DFT results

[r2SCAN] strontium bismuth tantalum oxide Sr2BiTaO6 (No. 14), (100) facet: surface energy σ = 0.72 J m⁻²
[r2SCAN] intermetallic Ta4Fe2Al (No. 191), (0001) facet: surface energy σ = 2.69 J m⁻²
[PBEsol] intermetallic ZrAg6Al2 (No. 139), (110) facet: surface energy σ = 1.24 J m⁻²
[r2SCAN] platinum silver gold boride Pt19Ag6Au5B4 (No. 6), (001) facet: surface energy σ = 1.03 J m⁻²
[r2SCAN] La4Be2Al2O11 (C2), (110) surface: surface energy σ = 1.18 J m⁻²
[r2SCAN] BaPbHf2O6 (Fm-3m), (110) surface: surface energy σ = 1.32 J m⁻²
[r2SCAN] Y4AlO6(AsO4) (No. 9), (101) facet: surface energy σ = 1.23 J m⁻²
[r2SCAN+rVV10] Te7O6F30 (P-1), (10-1) surface: surface energy σ = 0.15 J m⁻²